r2SCAN on HSE06 geometries gives the Zn_Ga–Si_Ga center in beta-gallium(III) oxide (charge +1, spin 1/2, on the Ga site with 4 O at a mean 1.84 Å and the Ga site with 4 O at a mean 1.84 Å, about C1 symmetry, nucleus: Zn with 4 O at 1.88 to 2.02 Å, part of the defect, 2.02 Å from the atom with the most spin) a quadrupole coupling constant of ⁶⁷Zn of -24.8 MHz and a Voronoi atomic spin population ρ of 0.010 electrons.
PBEsol on HSE06 geometries predicts that Y on Al's site next to Zn on Al's site in alpha-Al2O3 (space group R-3c) (charge 0, spin 1/2, about C1 symmetry, nucleus: Zn with 5 O at 1.90 to 2.24 Å, part of the defect, 2.42 Å from the atom with the most spin) has a quadrupole coupling constant of ⁶⁷Zn of 22.7 MHz and a Voronoi atomic spin population ρ of 0.043 electrons.
PBEsol on HSE06 geometries gives the Na_Zn–Li_Zn center in wurtzite zinc(II) oxide (charge -1, spin 1/2, about C1 symmetry, nucleus: Zn with 4 O at 1.94 to 2.01 Å, 2.01 Å from the atom with the most spin) a quadrupole coupling constant of ⁶⁷Zn of 6.15 MHz and a Voronoi atomic spin population ρ of 0.017 electrons.
DD-PBE0 on HSE06 geometries gives the Zn_In–Ga_In center in bixbyite indium(III) oxide (charge 0, spin 1/2, on the In site with 6 O at a mean 2.18 Å and the In site with 6 O at a mean 2.19 Å, about C1 symmetry, nucleus: Zn with 5 O at 2.00 to 2.30 Å, part of the defect, 2.66 Å from the atom with the most spin) (remark: a lower, rearranged state exists) a quadrupole coupling constant of ⁶⁷Zn of -17.2 MHz and a Voronoi atomic spin population ρ of 0.001 electrons.
r2SCAN on HSE06 geometries gives the Zn_Ga–W_In center in IGZO (InGaZnO4) (space group P2/m) (Ga and Zn ordered in rows, charge 0, spin 1, on the In site with 6 O at a mean 2.19 Å, about Cs symmetry, nucleus: Zn with 4 O at 1.93 to 2.05 Å, 3.56 Å from the atom with the most spin, mean of 2 alike) (remark: sensitive to the k-mesh) a quadrupole coupling constant of ⁶⁷Zn of 11.2 MHz and a Voronoi atomic spin population ρ of 0.002 electrons.
hybrid DFT (HSE06) gives the Zn_Ga–Cd_Ga center in wurtzite gallium(III) nitride (space group P6_3mc) (charge 0, spin 1, about C1 symmetry, nucleus: Zn with 4 N at 2.00 to 2.02 Å, part of the defect, 2.02 Å from the atom with the most spin) a quadrupole coupling constant of ⁶⁷Zn of 19.6 MHz, a ηQ of 0.55, a Voronoi atomic spin population ρ of 0.030 electrons, an atomic s spin population ρs (PAW sphere) of -0.009 electrons, a p-orbital spin population in the atom's PAW sphere of 0.007 electrons and a d-orbital spin population in the atom's PAW sphere of 0.038 electrons.